First-principles data

| Formula | Symmetry | Method | CIE 1976 lightness | CIELAB a* | CIE b* | Chroma (C*_ab) |
|---|---|---|---|---|---|---|
| Ca3Zn4Al2 | C2/m | DFT-r2SCAN | 84 | -1 | 6 | 6 |
| Ti3NbAl2 | P-3m1 | DFT-r2SCAN | 79 | 0.00 | 2 | 2 |
| TbZnSn2 | P4/nmm | DFT-r2SCAN | 79 | 0.00 | -3 | 3 |
| VWMo | Cm | DFT-r2SCAN | 80 | 1 | -1 | 1 |